| Formula | System | Theory | Remark | Result |
|---|---|---|---|---|
| the aqueous oxidation of the Ge-H bond of GeH(GeH3)2-H (a cluster model of germanium) by H2O2 | 1 further explicit water, etchant at 1 mol/L, one-step oxidation | LC-ωPBE-D3(BJ)/SMD//B3LYP-D4 | this method missed its lab check | Gibbs free energy of association of the separated reactants into the reactant complex at 25 °C 28.2 kJ mol⁻¹; relative free energy of the TS (Ge-H and O-O cleavage with Ge-O and H-O formation, separated reactants = 0, 25 °C) 187.6 kJ mol⁻¹; Gibbs energy ΔG of the post-reactive complex relative to the reactants at infinite separation (25 °C) -336.7 kJ mol⁻¹ |
| aqueous cleavage of the In-N bond of In(OH)2(H2O)-NHIn(OH)2(H2O) (a cluster model of InN) by H2O2 (keeping its O-O bond) | 3 additional explicit water molecules, 1 M etchant, pathway in which the metal first binds the incoming group | ωB97M-V/C-PCM//B3LYP-D4 | this method missed its lab check; includes the metal's uptake of water; the metal may hold too few waters; forms with a further bridge, which can be much lower, were left out | Gibbs free energy of association of the separated reactants into the reactant complex at 25 °C -45.6 kJ mol⁻¹; Gibbs free energy difference ΔG at 25 °C of transition state 1 (In-O formation accompanied by H transfer) with respect to the sum of the isolated reactants -11.7 kJ mol⁻¹; G(intermediate) − G(separated reactants) at 25 °C (bond intact, new non-aqua ligand on the metal) -46.3 kJ mol⁻¹; relative free energy of TS2 at 25 °C (In-N cleavage, separated reactants taken as zero) 29.9 kJ mol⁻¹; Gibbs energy ΔG of the post-reactive complex relative to the reactants at infinite separation (25 °C) -35.5 kJ mol⁻¹ |
| the aqueous cleavage of the Si-O bond of Si(OH)3-OSi(OH)3 (a cluster model of SiO2) by water (helped by H2SO4) | 3 further explicit waters, etchant at 1 mol/L, its parts already together, associative path | PBE0-D3(BJ)/SMD//B3LYP-D4 | this method missed its lab check | Gibbs free energy of association of the separated reactants into the reactant complex at 25 °C -3.1 kJ mol⁻¹; ΔG of the first intermediate (adduct) vs. separated reactants at 25 °C 54.9 kJ mol⁻¹; Gibbs energy ΔG of transition state 2 (transfer of hydrogen) relative to the infinitely separated reactants at 25 °C 73.2 kJ mol⁻¹; G(INT2, adduct) − G(separated reactants) at 25 °C 73.0 kJ mol⁻¹; ΔG(isolated reactants → TS3) at 25 °C with Si-O bond breaking and H transfer in TS3 72.9 kJ mol⁻¹; Gibbs energy ΔG of the post-reactive complex relative to the reactants at infinite separation (25 °C) 28.5 kJ mol⁻¹ |
| aqueous oxidation of the Si-Ge bond of SiH-Ge at a corner of a ten-atom cage cut from silicon and capped with H, as on a (111) face, with Si elsewhere (a cluster model of SiGe) by H2O2 | 3 more waters included explicitly, 1 mol dm⁻³ etchant, oxidation proceeds stepwise | LC-ωPBE-D3(BJ)/SMD//B3LYP-D4 | this method missed its lab check | Gibbs free energy of association of the separated reactants into the reactant complex at 25 °C 27.9 kJ mol⁻¹; Gibbs free energy change for forming the intermediate adduct from the separated reactants at 25 °C 109.6 kJ mol⁻¹; Gibbs free energy change from the free reactants to the second transition state (Ge–O bond forms as the Si–Ge and O–O bonds break and hydrogen is transferred) at 25 °C 165.8 kJ mol⁻¹; Gibbs energy ΔG of the post-reactive complex relative to the reactants at infinite separation (25 °C) -368.3 kJ mol⁻¹ |
| Si-H oxidation step for SiGeSn in aqueous PAA (peracetic acid) modeled with the Si(SiH<sub>3</sub>)(SnH<sub>3</sub>)(OH)-H cluster | 3 more waters included explicitly, 1 mol dm⁻³ etchant, oxidation proceeds stepwise | PBE0-D3(BJ)/SMD//B3LYP-D4 | this method missed its lab check | Gibbs free energy of association of the separated reactants into the reactant complex at 25 °C 13.4 kJ mol⁻¹; free energy of activation from the separated reactants to the first transition state at 25 °C (Si–O bond formation with 2 hydrogen transfers) 63.4 kJ mol⁻¹; Gibbs free energy change for forming the intermediate adduct from the separated reactants at 25 °C 60.3 kJ mol⁻¹; Gibbs free energy of TS2 (H–O formation, Si–H and O–O cleavage, H transfer) relative to the separated reactants at 25 °C 92.4 kJ mol⁻¹; Gibbs energy ΔG of the post-reactive complex relative to the reactants at infinite separation (25 °C) -417.4 kJ mol⁻¹ |
| cleavage of the Ge–H bond in the Ge(SiH<sub>3</sub>)<sub>3</sub>–H cluster model of SiGe by OH⁻ in aqueous solution | explicit solvation by 3 extra waters, 1 molar etchant, direct channel, not via an adduct | LC-ωPBE-D3(BJ)/SMD//B3LYP-D4 | this method missed its lab check | Gibbs free energy of association of the separated reactants into the reactant complex at 25 °C 35.3 kJ mol⁻¹; Gibbs energy of the transition state relative to the separated reactants (2 Ge-O bonds form, Ge-H breaks and H transfer, 25 °C) 130.2 kJ/mol; Gibbs energy ΔG of the post-reactive complex relative to the reactants at infinite separation (25 °C) 34.5 kJ mol⁻¹ |
| reaction of the HF<sub>2</sub>⁻ anion with Ga(OH)<sub>2</sub>(H<sub>2</sub>O)–PH<sub>2</sub> (model compound for GaP) that cleaves the Ga–P linkage in water | 3 additional explicit water molecules, 1 M etchant, pathway in which the metal first binds the incoming group | PBE0-D3(BJ)/SMD//B3LYP-D4 | this method missed its lab check; includes the metal's uptake of water; the metal may hold too few waters | Gibbs free energy of association of the separated reactants into the reactant complex at 25 °C -14.1 kJ mol⁻¹; Gibbs free energy difference ΔG at 25 °C of transition state 1 (Ga-F formation accompanied by H transfer) with respect to the sum of the isolated reactants 22.1 kJ mol⁻¹; relative free energy ΔG of IM1 at 25 °C (bond still intact, new ligand other than water at the metal centre, separated reactants taken as zero) -25.8 kJ mol⁻¹; Gibbs energy ΔG of transition state 2 (transfer of hydrogen) relative to the infinitely separated reactants at 25 °C 24.4 kJ mol⁻¹; ΔG(IM2) relative to isolated reactants (bond unbroken, new metal-bound group other than H₂O, T = 25 °C) 3.2 kJ mol⁻¹; Gibbs energy ΔG of the post-reactive complex relative to the reactants at infinite separation (25 °C) -34.2 kJ mol⁻¹ |
| aqueous cleavage of the Ga-N bond of [Ga(OH)3-NH2]⁻ (a cluster model of GaN in an alkali) by acid hydrolysis with H3O⁺ | 3 extra explicit H2O, [etchant] = 1 M, hydrolysis pathway | LC-ωPBE-D3(BJ)/SMD//B3LYP-D4 | this method missed its lab check; includes the metal's uptake of water; the metal may hold too few waters | Gibbs free energy of association of the separated reactants into the reactant complex at 25 °C -96.5 kJ mol⁻¹; free energy change from the separate reactants to the Ga-N bond-breaking transition state at 25 °C -53.3 kJ mol⁻¹; Gibbs energy ΔG of the post-reactive complex relative to the reactants at infinite separation (25 °C) -91.7 kJ mol⁻¹ |